{"formula": "IrAsP", "sg": "P21", "xc": "r2SCAN", "electron effective mass [m_e]": 1.00}
{"formula": "Li2MnV(P2O7)2", "sg": "P1", "xc": "HSE06", "computed least direct gap [eV]": 2.18}